r2SCAN-D4/SMD//B3LYP-D4 run on Si-N hydrolysis in Si(OSiH3)(NH2)2-NHSiH3 (SiON cluster model, aqueous, NH3-assisted), 1 M etchant, 3 more waters treated explicitly, associative channel (remark: this method missed its lab check) finished: Gibbs energy of the fourth intermediate relative to the separated reactants (adduct, 25 °C) = 29.9 kJ/mol, Gibbs energy of the fifth intermediate relative to the separated reactants (adduct, 25 °C) = 11.6 kJ/mol, Gibbs energy of the sixth transition state relative to the separated reactants (Si-N breaks, 25 °C) = 18.6 kJ/mol, Gibbs energy of the product complex relative to the separated reactants (25 °C) = -44.1 kJ/mol
r2SCAN-D4/SMD//B3LYP-D4 run on the aqueous cleavage of the Si-O bond of Si(OH)F2-OSiH3 (a cluster model of SiO2) by F⁻, 4 further explicit waters, etchant at 1 mol/L, associative path (remark: this method missed its lab check) finished: Gibbs energy of the fourth intermediate relative to the separated reactants (adduct, 25 °C) = 21.4 kJ/mol, Gibbs energy of the fifth transition state relative to the separated reactants (Si-O breaks, 25 °C) = 22.7 kJ/mol, Gibbs energy of the product complex relative to the separated reactants (25 °C) = -13.5 kJ/mol